formula; case; theory; remark; core-level Al 2p3/2 binding-energy shift (relative to the substrate's own line) [eV]
Al₂O₃(11̄02) (α phase, clean surface); "surface Al atom (bonded to 5 O, and to O of the adsorbate; 0.3 Å below the adsorbate-free surface's top heavy atom; one of 2 alike) beside intact adsorbed acetylacetone (enol), θ = 0.82 nm⁻²"; PBEsol ΔSCF on r2SCAN+rVV10 geometries; at best metastable, as a reacted form is lower; 0.16